Crystal & Symmetry & System & Functional & Remark & Result \\
\hline
hexagonal LiSrP & P6$_3$/mmc, No. 194 & (11$\bar{2}$0) face, 8.7 Å thin film & DFT (r2SCAN) & - & IP 3.3 eV \\
MgYRh & P-62m & (10-10) surface, 6.3 Å film & hybrid DFT (HSE06) & doubtful: it includes the strain energy of another functional's geometry & surface energy σ 1.2 J m⁻² \\
orthorhombic Ag$_2$CdGeSe$_2$Te$_2$ & Fmm2, No. 42 & (110) face, 15.3 Å thin film & hybrid DFT (HSE06) & - & computed smallest direct gap 1.600 eV \\
TeSe2 & C2 & neutral Te vacancy, 24-atom cell & HSE06+D3(BJ) & - & computed largest gap near E$_F$ 0.780 eV; computed HOMO-LUMO energy gap ΔE$_{HL}$ 0.000 eV \\
tetragonal La$_2$NiAl$_4$Ge$_2$ & I4/mmm, No. 139 & (100) face, 4.2 Å thin film & DFT (r2SCAN) & - & surface energy σ 1.2 J m⁻² \\
rhombohedral ordered CdS$_{0.4}$Se$_{0.6}$ & R3m, No. 160 & (11$\bar{2}$0) face, 4.2 Å thin film & hybrid DFT (HSE06) & - & avg. NN distance r$_{NN}$ 2.518 Å; film thickness measured between the outermost atomic centers 2.678 Å; separation of the closest pair of atoms 2.457 Å \\
rhombohedral Sc$_4$PdNi$_2$Cu & R$\bar{3}$m, No. 166 & neutral missing Pd atom, 32-atom simulation cell & OFR2 & - & electronic density of states near the Fermi level (within about 0.4 eV) 0.725 states/eV per atom \\
hexagonal Rh$_3$Zn & P6$_3$/mmc, No. 194 & - & DFT (r2SCAN) & - & electronic density of states near the Fermi level (within about 0.4 eV) 1.164 states/eV per atom \\
tetragonal Mg$_2$AgGaS$_4$ & I$\bar{4}$2m, No. 121 & - & SevenNet-0 (machine-learned potential) & - & formation energy per atom -1.0 eV per atom \\
tetragonal Pd$_4$Te & P$\bar{4}$2$_1$c, No. 114 & - & TM & - & atomic volume 17 Å3/atom \\
rhombohedral SrMgAgZn & R3m, No. 160 & (11$\bar{2}$0) face, 7.0 Å thin film & PET-MAD-S 1.6 (machine-learned potential) & - & surface energy σ 0.7 J m⁻² \\
monoclinic Bi$_2$TeSe$_2$ & Cm, No. 8 & - & rVV10 & - & G$_{Hill}$ 15.79 GPa; E$_{Hill}$ 41.02 GPa; energy of mixing ΔE$_{mix}$ (reference states: Bi$_2$Te$_3$ and Bi$_2$Se$_3$, both in space group R3m) -3.384 meV/atom; Poisson's ratio (Hill) 0.299 \\
tetragonal VMoPd & P4/nmm, No. 129 & - & DFT (r2SCAN) & - & unit-cell parameter a 3.115 Å; c-axis lattice parameter 9.035 Å; density 9.598 g/cm^3; avg. NN distance r$_{NN}$ 2.616 Å; mean interatomic distance between vanadium and its 14 nearest neighbouring atoms 2.834 Å \\
Zn5S2SeTe2 & Cm & (010) surface, 4.0 Å film & hybrid DFT (HSE06) & - & computed smallest direct gap 3.562 eV \\
Nb2Ti3C5 & C2/m & (100) surface, 4.4 Å film & hybrid DFT (HSE06) & - & electron work function 4.1 eV \\
tetragonal V$_2$Al$_3$ & P4/m, No. 83 & In substituting for Al (next to 6 Al and 6 V), on 1 of 18 sublattice sites & hybrid DFT (HSE06) & - & electronic density of states near the Fermi level (within about 0.4 eV) 0.431 states/eV per atom \\
trigonal GaB$_2$P$_3$ & P3m1, No. 156 & Zn substituting for Ga (site 1 of 2), on 1 of 8 sublattice sites & DFT-PBEsol & - & electronic density of states near the Fermi level (within about 0.4 eV) 0.086 states/eV per atom \\
tetragonal La$_2$Ni$_2$FeRuAl$_4$ & P$\bar{4}$m2, No. 115 & - & DFT (r2SCAN) & - & electronic density of states near the Fermi level (within about 0.4 eV) 0.725 states/eV per atom; spin polarization P close to the Fermi level -17.66 %; highest spin moment of any atom 2.432 μB \\
rhombohedral Sr$_2$CaPt$_7$Al$_2$ & R$\bar{3}$m, No. 166 & Cd substituting for Al, Cd doping level: 25% & r2SCAN+SOC & - & electronic density of states near the Fermi level (within about 0.4 eV) 0.430 states/eV per atom \\
tetragonal NbRhPtZn & I$\bar{4}$m2, No. 119 & neutral H in an interstitial position, 32-atom simulation cell & WC & - & electronic density of states near the Fermi level (within about 0.4 eV) 0.519 states/eV per atom \\
Sr3Mg2Au4Ga2 & P-3m1 & neutral Ga-on-Mg antisite, 33-atom cell & DFT (r2SCAN) & - & average outward movement of the atoms coordinating the defect site -0.097 Å; displacement d$_{max}$ of the most displaced host atom 0.145 Å \\
tetragonal La$_3$Rh$_2$C$_2$N$_3$ & I4/mmm, No. 139 & - & DFT (r2SCAN) & - & electronic density of states near the Fermi level (within about 0.4 eV) 0.265 states/eV per atom \\
tetragonal Sr$_2$LiPd$_4$Sb$_3$ & P$\bar{4}$m2, No. 115 & - & DFT (r2SCAN) & - & unit-cell parameter a 4.579 Å; c-axis lattice parameter 10.68 Å; density 7.215 g/cm^3; avg. NN distance r$_{NN}$ 2.803 Å; mean interatomic distance between lithium and its 4 nearest neighbouring atoms 2.644 Å \\
ZrTa4C5 & I4/mmm & Ti substituting for Ta (site 2 of 2), 1 in 20 & SCAN+rVV10 & doubtful: it includes the strain energy of another functional's geometry & substitution energy E$_{sub}$ -1.2 eV \\
Au4AgZn2Al & R-3m & neutral Au-on-Zn antisite, 32-atom cell, from the pure elements & PET-OMat-S (machine-learned potential) & - & defect formation enthalpy ΔH$_f$ 0.4 eV \\
tetragonal LaRuIrP$_2$ & P4/nmm, No. 129 & neutral H in an interstitial position, 30-atom simulation cell & hybrid DFT (HSE06) & - & electronic density of states near the Fermi level (within about 0.4 eV) 0.252 states/eV per atom \\
monoclinic KH$_3$Cu$_2$P$_2$O$_8$F$_2$ & C2/m, No. 12 & neutral missing P atom, 36-atom cell, μ$_i$ = μ$_i$(pure element) & hybrid DFT (HSE06) & doubtful: it includes the strain energy of another functional's geometry & defect formation enthalpy ΔH$_f$ 12.2 eV \\
tetragonal MoPt & P4/mmm, No. 123 & (101) face, 4.5 Å thin film & DFT (r2SCAN) & - & avg. NN distance r$_{NN}$ 2.607 Å; film thickness measured between the outermost atomic centers 2.350 Å; separation of the closest pair of atoms 2.563 Å \\
rhombohedral LaYBi$_2$ & R$\bar{3}$m, No. 166 & Ge substituting for Bi, on 1 of 14 sublattice sites & DFT (r2SCAN) & - & unit-cell parameter a 4.575 Å; c-axis lattice parameter 22.34 Å; mean dopant–neighbour distance over the 6 closest atoms 3.079 Å; per-atom volume change ΔV/V$_0$ -1.352 % \\
tetragonal Ru$_2$ZnO$_6$ & P4$_2$/mnm, No. 136 & (101) face, 8.1 Å thin film & DFT (r2SCAN) & - & avg. NN distance r$_{NN}$ 1.838 Å; film thickness measured between the outermost atomic centers 8.666 Å; separation of the closest pair of atoms 1.668 Å \\
monoclinic Zr$_2$VSe$_6$ & C2/m, No. 12 & - & vdW-DF2 & - & formation energy per atom -1.1 eV per atom \\
monoclinic Lu$_2$Ge$_2$O$_7$ & C2/m, No. 12 & - & DFT-PBEsol & - & incompressibility 137 GPa \\